When the reaction O-H* + MoO2Cl2 → O-MoO2Cl* + HCl (first ligand exchange) on Si(100)-(2×1), with one OH and one H on each dimer, and every OH on the same side of the row (1.18 nm² cell) is calculated with transition-state theory on r2SCAN+rVV10 (remark: this method missed its lab check on barriers), the log k (base 10, s⁻¹) referenced to the adsorbed state, T = 300 °C is 7.8 and the log k (base 10, s⁻¹) referenced to the adsorbed state, T = 400 °C is 8.5.